Computed values

- (101) zinc silicate surface in I-42m, #121, 8.1 Å film: DFT-r2SCAN electron affinity χ 3.92 eV
- (010) Cs₂HOCl surface in P2₁/m, #11, 9.3 Å film: WC electron affinity χ 1.31 eV
- (100) orthorhombic lanthanum yttrium oxide surface in Pnma, #62, 6.0 Å film: HISS electron affinity χ 1.75 eV
- (100) Sr₃GeO surface in Pnma, #62, 7.1 Å film: HISS+SOC electron affinity χ 1.63 eV
- (110) NaCaP surface in F-43m, #216, 4.7 Å film: optB88-vdW electron affinity χ 2.67 eV
- (110) SnHg₃Se₄ surface in Pmn2₁, #31, 11.4 Å film: HISS+SOC electron affinity χ 3.54 eV
- Cs2RbAsF6 in Fm-3m, (110) surface, 10.0 Å film: optB88-vdW electron affinity χ 2.02 eV
- (100) strontium orthovanadate surface in C2, #5, 13.1 Å film: BLYP electron affinity χ 1.98 eV
- (110) beryllium hydride surface in I-42d, #122, 13.9 Å film: mTASK electron affinity χ 0.58 eV
- Ca₂MnBr₆, point defect Te_Br (next to 2 Ca and 1 Mn) in a sheet, 1 in 18: DFT-PBEsol (remark: doubtful) electron affinity χ 5.32 eV
- (100) RbCuO₂ surface in Cmcm, #63, 12.1 Å film: DFT (LDA) electron affinity χ 3.51 eV
- (11-20) Cd₂SnS₂Se surface in P3m1, #156, 7.9 Å film: r²SCAN+D3(BJ) electron affinity χ 3.87 eV
- CsHgInCl6 in P312, (11-20) surface, 10.1 Å film: DFT-PBEsol electron affinity χ 4.47 eV
- SnGeSe4 in P-42c, (101) surface, 15.1 Å film: r²SCAN+D3(BJ) electron affinity χ 4.77 eV
- (11-20) Cd₃HgZnS₅ surface in R3m, #160, 4.1 Å film: DFT-PBEsol electron affinity χ 3.95 eV
- Sc2Zr2O7 in C2/m, (110) surface, 5.3 Å film: DFT-r2SCAN electron affinity χ 2.78 eV